DFT results

Crystal & Symmetry & System & Functional & Calculated band-gap energy [eV] \\
\hline
Sr$_{2}$TiBiS$_{6}$ & R$\bar{3}$ & - & AM05 & 0.00 \\
RhAgNiAl$_{5}$ & P3m1 & - & HSE12s & 0.00 \\
Be$_{2}$BO$_{3}$H & R$\bar{3}$c & ε$_{biax}$ = -3% in the (0001) plane & HSE06 & 7.88 \\
SiMnSe$_{4}$ & C2/m & +1% (100) biaxial strain, out-of-plane dimension fixed & r2SCAN+rVV10 & 0.00 \\